* InMg2Sr in F-43m: PET-OMAD-S (machine-learned potential) (remark: without LO-TO splitting) highest phonon wavenumber at q = 0 (without LO–TO splitting) 191 cm^-1
* Cr2MoN4V in P3m1: DFT (r2SCAN) average volume per atom 9 Å3/atom